Calculated properties

| Formula | Space group | Case | Functional | Remark | Result | experimental value |
|---|---|---|---|---|---|---|
| MgIrZn2 | Fmmm | - | r²SCAN+rVV10 | - | electronic density of states near the Fermi level (within about 0.4 eV) 0.327 states/eV per atom | - |
| Cu4GaPd7(10-10) surface | P-3m1, no. 164 | 3.7 Å film | HSE | doubtful: it includes the strain energy of another functional's geometry | surface energy per unit area 1.48 J/m² | - |
| BaPdSn3 | I4mm | (100) surface, 7.3 Å film | BEEF-vdW | - | work function 3.84 eV | - |
| CoGe2Pt | P21/m, no. 11 | neutral Co on the Pt site (CoPt), 32-atom cell | GGA-PBEsol | - | electronic density of states near the Fermi level (within about 0.4 eV) 0.395 states/eV per atom | - |
| MgRhSb(110) surface | F-43m, no. 216 | 6.6 Å film | HISS | - | calculated energy band gap 0.00 eV | - |
| beta-niobium subcarbide | - | - | rev-vdW-DF2 | doubtful: it includes the strain energy of another functional's geometry | ΔEf -0.56 eV per atom | Nb2C (Co2N type): formation enthalpy = -44.5 kcal/mol (298 K) |
| C2N5Nb4V3 | Imm2, no. 44 | Ta dopant on a Nb site (Ta_{Nb}) (site 3 of 4), 12.5% Ta | HSE12s | - | total magnetic moment per cell 8.254 μ_B; maximum local spin moment 1.683 μ_B | - |
| dithallium tritelluride (Tl2Te3) | C2/c, no. 15 | (010) facet, 6.5 Å film | r²SCAN | - | surface energy per unit area 0.19 J/m² | - |
| B6CLi | Amm2, no. 38 | - | GGA-PBEsol | - | unit cell dimension a 4.687 Å; b-axis lattice constant 8.964 Å; cell parameter along the c axis 5.630 Å; crystal density 2.353 g/cm³; mean NN distance 1.723 Å; average distance from Li to its 12 nearest neighbors 2.367 Å | - |
| HfSSe | P-1, no. 2 | Cl dopant on a S site (ClS), 1 in 12 | HSE06+D3(BJ) | - | calculated largest energy gap near the Fermi level 1.526 eV; calculated ε(lowest unoccupied) − ε(highest occupied) 0.000 eV | - |
| Hf2InV | P4/mmm, no. 123 | Sn dopant on a vanadium site (Sn_{V}), 1 in 8 | GGA-PBEsol | - | electronic density of states near the Fermi level (within about 0.4 eV) 0.968 states/eV per atom; spin polarization around the Fermi energy -2.11 %; total magnetic moment per cell 0.522 μ_B; maximum local spin moment 0.410 μ_B | - |
| LaPdCuGa | R3m | (11-20) surface, 8.7 Å film | HSE12s | doubtful: it includes the strain energy of another functional's geometry | surface energy per unit area 1.11 J/m² | - |